DFT results

* NaHfCl14 in P1: r2SCAN+rVV10 shifted to the HSE06 gap optical absorption edge at 10 μm⁻¹ (direct transitions only) 1.51 eV, direct absorption coefficient at 589 nm 14 per μm
* orthorhombic SRO in Cmcm: r2SCAN shifted to the HSE06 gap optical absorption edge at 10 μm⁻¹ (direct transitions only) 2.74 eV